DFT-r2SCAN gives Sc₆Si₂PSe₃ in C2/m a resistivity times mean free path along worst axis of 38.1 ×10⁻¹⁶ Ω m².

r²SCAN shifted to the HSE06 gap gives La₄Ti₃O₁₂ in P1̄ a refractive index at long wavelengths of 2.21, an electronic permittivity of 4.89, a refractive index at 589 nm of 2.28, a birefringence at long wavelengths of 0.079, a birefringence at 589 nm of 0.084 and a Abbe number of 24.